formula & space group & theory & remark & E_mix (ref. GaN and GaP, both P63mc) [meV per atom] \\
\hline
Ga4PN3 & P3m1 & PBE & doubtful: the cell and its end members may not have kept one structure & 190.6 \\